| formula | space group | system | method | remark | result |
|---|---|---|---|---|---|
| alpha-cristobalite-like carbon dioxide | - | - | DD-RSH-CAM | - | calculated electronic band gap 11.65 eV |
| Ga2Al3P3As2 | Imm2 | pressurized to 1 GPa | r2SCAN meta-GGA | without LO-TO splitting | highest-frequency Γ mode without LO–TO splitting 439 1/cm |